DFT results

missing C atom near the interface of SiO2 on the polar faces of 4H-SiC, z = 3.1 Å on the 4H-SiC side of interface 2 (C-face (000-1) 4H-SiC against SiO2), bonded to 4 Si atoms
functional: HSE
remark: one site in one model; this method missed its lab check
(+2/+1) charge transition level above the VBM of 4H-SiC: 1.29 eV
+2/+1 ionization level below the CBM of 4H-SiC: 1.84 eV
(+2/+1) charge transition level above the a-SiO2 VBM: 3.69 eV
depth of the (+2/+1) defect level below the conduction band edge of amorphous SiO2: 3.78 eV
(-1/-2) charge transition level above the VBM of 4H-SiC: 2.77 eV
-1/-2 ionization level below the CBM of 4H-SiC: 0.37 eV

unsaturated bond on a C atom bonded to three Si atoms, close to the interface of Al2O3 on 4H-SiC(0001), in the 4H-SiC, 1.0 Å away from interface 2 with Al2O3, C face (000-1)
functional: TASK
remark: one site in one model; the same calculation in HSE06 failed its lab check
(0/-1) charge transition level above the VBM of 4H-SiC: 0.92 eV